First-principles data

With r2SCAN, we obtain for NaLiYScSeS3 [#160] a shear modulus of elasticity of 33 GPa and a Young modulus of 82 GPa.
Calculations on NbNOF6 [#199] with r2SCAN+rVV10 yield a shear modulus of elasticity of 12 GPa and a Young modulus of 31 GPa.
Calculations on Sc4Zr2SiS5 [C2/m] with r2SCAN, for the best-conducting or the mean polarisation (remark: above a zero of ε1 at 2.21 eV that is too damped to count) yield a lowest plasmon energy (best-conducting or mean polarization) of 19.32 eV.
Calculations on CdZnTeBr2 [#44] with HSE06 yield a computed band gap E_g of 2.2 eV.
With Boltzmann equation in r2SCAN+U, we obtain for perovskite DyCoO3 a κ_C/(κ_P + κ_C) at room temperature (r2SCAN+U phonon BTE) of 3.00 %, a r2SCAN+U anisotropy ratio (max/min) of the lattice thermal conductivity at room temperature of 1, a lattice thermal conductivity along the least conductive direction at room temperature (r2SCAN+U) of 10.25 W m-1 K-1, a mode-averaged phonon linewidth normalized by frequency at room temperature in r2SCAN with a Hubbard U correction of 1.4 % and an average lattice thermal conductivity at room temperature from the Boltzmann transport equation with r2SCAN+U of 10.34 W m-1 K-1.
Calculations on NiZn2 [Cmmm] with r2SCAN yield a volumetric mass density of 8.55 g cm⁻³, an energy relative to competing phases of 37 meV atom⁻¹, a crystal binding energy relative to isolated atoms of 2.72 eV atom⁻¹ and a DOS(E_F) of 0.40 per eV per atom.
Calculations on Y5Ga3 [#140] with r2SCAN (remark: the magnetic order is undecided) yield a net magnetic moment μ of 0.1 Bohr magnetons per atom.
Calculations on the (001) facet of NaSrCaGeN3 [#12] with r2SCAN (remark: perhaps lowered by a distortion) yield a surface energy σ of 0.9 J m-2.